Relaxed structures from a DFT study of the aqueous equilibrium [Bi(C2H3O2)(H2O)6]²⁺ + C2H3O2⁻ ⇌ [Bi(C2H3O2)2(H2O)5]⁺ + H2O; ligand, in any protonation state: acetate

They can include metastable forms and fragments. Learned potentials proposed many of the starting structures.

A dissolved species (1 Bi, 4 C, 14 H and 8 O atoms, charge +1, singlet), relaxed in B3LYP-D4 in a continuum of water:
27
pbc="F F F"
Bi 0.78 0.05 0.108
O -0.393 0.586 -2.027
C -0.989 -0.532 -2.031
C -1.895 -0.921 -3.163
O -0.788 -1.347 -1.069
H -1.294 -1.484 -3.897
H -2.7 -1.577 -2.807
H -2.305 -0.032 -3.658
O -1.155 1.248 0.889
C -1.474 0.402 1.791
C -2.701 0.63 2.624
O -0.762 -0.634 1.944
H -2.836 1.701 2.828
H -3.572 0.283 2.043
H -2.653 0.058 3.559
O 1.559 -2.293 0.855
O 2.383 -0.775 -1.813
O 1.852 1.038 2.299
O 1.46 2.463 -0.462
H 1.138 -2.532 1.698
H 2.513 -2.311 1.036
H 3.32 -0.682 -1.572
H 2.272 -0.225 -2.605
H 1.796 0.398 3.028
H 2.801 1.215 2.193
H 1.221 2.685 -1.378
H 2.422 2.587 -0.413

A dissolved species (1 Bi, 4 C, 16 H and 9 O atoms, charge +1, singlet), relaxed in B3LYP-D4 in a continuum of water:
30
pbc="F F F"
Bi -0.464 -0.61 -0.159
O 0.392 1.545 -0.3
C -0.241 2.661 -0.174
C 0.564 3.905 -0.462
O -1.451 2.738 0.144
H 1.557 3.834 0.004
H 0.713 3.975 -1.552
H 0.039 4.804 -0.115
O 1.872 -1.266 -0.301
C 2.11 -1.057 0.933
C 3.471 -1.342 1.497
O 1.172 -0.632 1.676
H 4.248 -1.126 0.751
H 3.642 -0.77 2.417
H 3.519 -2.417 1.736
O -1.164 -2.571 1.452
O 0.162 -0.282 -2.609
O -2.571 0.57 -1.293
O -0.523 -2.885 -1.603
O -1.701 0.531 1.763
H -2.047 -2.914 1.238
H -1.232 -2.263 2.37
H -0.006 -1.147 -3.021
H -0.457 0.332 -3.039
H -3.394 0.209 -0.925
H -2.463 1.446 -0.863
H 0.076 -3.547 -1.219
H -1.4 -3.299 -1.572
H -1.832 1.421 1.359
H -2.591 0.157 1.868

A dissolved species (1 Bi, 4 C, 12 H and 7 O atoms, charge +1, singlet), relaxed in B3LYP-D4 in a continuum of water:
24
pbc="F F F"
Bi 0.738 -0.698 -0.039
O -1.653 -0.799 -0.155
C -1.807 -0.635 1.098
C -3.17 -0.671 1.715
O -0.769 -0.472 1.817
H -3.377 -1.714 2.007
H -3.932 -0.355 0.992
H -3.202 -0.048 2.618
O 0.239 1.519 -0.361
C 1.301 1.965 -0.951
C 1.322 3.415 -1.338
O 2.253 1.189 -1.188
H 1.05 4.035 -0.471
H 0.56 3.582 -2.116
H 2.308 3.705 -1.721
O 0.193 -0.871 -2.482
O 2.141 0.21 1.867
O 0.131 -3.256 0.282
H -0.397 -1.62 -2.673
H 0.991 -1.028 -3.015
H 1.988 -0.271 2.698
H 3.093 0.122 1.69
H -0.745 -3.464 -0.083
H 0.747 -3.841 -0.188

A dissolved species (1 Bi, 4 C, 18 H and 10 O atoms, charge +1, singlet), relaxed in B3LYP-D4 in a continuum of water:
33
pbc="F F F"
Bi -0.116 -0.699 -0.32
O 1.43 1.077 -0.534
C 1.467 2.02 -1.408
C 2.642 2.964 -1.311
O 0.589 2.183 -2.29
H 3.578 2.395 -1.217
H 2.53 3.567 -0.394
H 2.687 3.632 -2.179
O -1.209 0.224 1.541
C -0.942 0.231 2.8
C -2.007 0.833 3.686
O 0.117 -0.215 3.296
H -1.711 0.805 4.742
H -2.95 0.282 3.547
H -2.189 1.875 3.378
O 0 -0.492 -2.986
O -1.657 1.186 -1.086
O -0.577 -2.923 0.985
O 1.757 -2.173 -1.378
O -2.466 -1.705 -0.957
O 1.658 -1.034 1.372
H -1.018 1.75 -1.584
H -0.882 -0.626 -3.368
H 0.234 -3.23 1.423
H -2.429 -2.664 -1.106
H 1.785 -3.074 -1.018
H 2.352 -0.376 1.201
H 1.53 -2.273 -2.317
H -2.8 -1.333 -1.789
H -1.903 1.691 -0.294
H 0.157 0.476 -3.04
H 1.181 -0.725 2.207
H -0.838 -3.65 0.398

A dissolved species with 12 outer waters (1 Bi, 4 C, 38 H and 20 O atoms, charge +1, singlet), relaxed in B3LYP-D4 in a continuum of water:
63
pbc="F F F"
Bi -0.171 0.14 0.049
O -1.231 0.501 -2.261
C -1.628 -0.699 -2.346
C -2.365 -1.183 -3.562
O -1.368 -1.515 -1.401
H -1.648 -1.733 -4.193
H -3.162 -1.882 -3.273
H -2.773 -0.343 -4.138
O -2.388 1.219 0.612
C -2.754 0.277 1.381
C -4.029 0.383 2.165
O -2.007 -0.743 1.503
H -3.788 0.858 3.132
H -4.757 1.017 1.643
H -4.447 -0.611 2.366
O 0.848 -1.87 1.032
O 1.893 -0.499 -1.296
O 0.444 1.089 2.284
O 0.525 2.572 -0.466
H 0.4 -2.171 1.858
H 1.792 -1.661 1.226
H 2.624 -0.566 -0.638
H 2.162 0.135 -2.017
H 0.31 0.448 3.031
H 1.415 1.284 2.298
H -0.273 3.117 -0.25
H 0.667 2.743 -1.432
O -0.762 -5.155 1.696
H -0.069 -5.085 0.991
H -1.577 -5.384 1.224
O -1.92 3.758 -0.169
H -2.312 2.965 0.261
H -2.191 4.522 0.361
O 2.509 1.156 -3.302
H 2.422 0.69 -4.147
H 1.837 1.877 -3.333
O 0.918 -3.028 -2.065
H 1.42 -2.213 -1.844
H -0.003 -2.738 -1.912
O 3.142 1.518 2.202
H 3.194 2.302 1.592
H 3.614 1.765 3.012
O -0.869 -2.755 2.984
H -1.525 -2.197 2.516
H -0.897 -3.648 2.554
O 0.264 -0.651 4.367
H -0.355 -0.385 5.064
H -0.1 -1.49 4.007
O 1.227 -5.024 -0.2
H 1.152 -4.28 -0.851
H 2.067 -4.869 0.26
O 3.391 -0.879 0.964
H 4.256 -1.299 1.076
H 3.427 -0.021 1.456
O 2.973 3.495 0.395
H 2.898 4.387 0.768
H 2.057 3.252 0.115
O 0.711 3.213 -3.123
H 1.027 4.115 -3.285
H -0.279 3.246 -3.193
O -1.99 3.042 -2.935
H -1.87 2.078 -2.779
H -2.077 3.413 -2.032

A dissolved species with 12 outer waters (1 Bi, 4 C, 40 H and 21 O atoms, charge +1, singlet), relaxed in B3LYP-D4 in a continuum of water:
66
pbc="F F F"
Bi 0.339 0.531 0.468
O 1.828 2.441 0.682
C 1.03 3.356 0.298
C 1.477 4.79 0.31
O -0.142 3.046 -0.057
H 1.198 5.221 1.286
H 2.567 4.865 0.199
H 0.965 5.362 -0.475
O 2.744 -0.254 -0.072
C 3.024 -0.513 1.129
C 4.377 -1.024 1.527
O 2.138 -0.311 2.03
H 4.923 -1.414 0.659
H 4.944 -0.183 1.96
H 4.277 -1.795 2.303
O -1.114 -1.326 2.06
O 0.735 0.98 -1.898
O -2.245 0.756 -0.023
O 0.373 -1.932 -0.539
O -0.341 1.711 2.596
H -1.509 -1.965 1.428
H -0.441 -1.826 2.573
H 0.878 0.14 -2.4
H 0.002 1.448 -2.387
H -2.664 0.743 0.867
H -2.457 1.64 -0.413
H 1.008 -2.516 -0.049
H -0.51 -2.354 -0.408
H 0.266 1.471 3.34
H -1.245 1.42 2.845
O 2.022 -3.585 0.854
H 1.781 -4.51 0.699
H 1.725 -3.391 1.772
O -2.857 0.576 2.67
H -3.629 0.448 3.24
H -2.359 -0.278 2.652
O -2.533 3.18 -1.23
H -1.692 3.466 -0.805
H -3.195 3.86 -1.034
O -2.132 -2.88 -0.022
H -2.598 -2.366 -0.732
H -2.368 -3.812 -0.14
O -3.124 -1.122 -1.802
H -2.533 -1.035 -2.587
H -2.838 -0.404 -1.185
O 1.649 1.074 4.346
H 2.029 0.512 3.636
H 1.452 0.464 5.072
O -1.233 2.015 -3.401
H -1.89 2.377 -2.772
H -1.538 1.12 -3.661
O -1.479 -0.718 -3.992
H -0.553 -1.009 -3.836
H -1.743 -1.108 -4.839
O 3.744 -1.273 -2.425
H 3.493 -0.88 -1.556
H 4.275 -0.592 -2.864
O 1.089 -2.511 3.231
H 1.601 -1.698 3.02
H 1.281 -2.726 4.156
O 1.053 -1.47 -3.095
H 2.038 -1.444 -3.07
H 0.801 -1.796 -2.194
O -5.708 -0.566 -2.606
H -5.68 0.316 -3.005
H -4.777 -0.745 -2.33
